Compound & Space group & Theory & DOS(E_F) [per eV per atom] \\
\hline
Co1 Fe1 P2 Y1 & I-4m2 & r2SCAN & 0.44 \\
Ge2 Sb1 Sc4 & I-42d & r2SCAN & 0.62 \\
Mn1 Pr1 Si1 & P4/nmm & r2SCAN & 0.54 \\
Au5 Sb1 & P-62m & r2SCAN & 0.27 \\
B1 Co1 & Cmcm & r2SCAN & 0.30 \\
Ga2 In1 Ni1 & Cmcm & r2SCAN & 0.27 \\
Pt1 Rh1 Ta1 & Imm2 & r2SCAN & 0.60 \\
ScCuSi2 & Cmcm & r2SCAN & 0.22 \\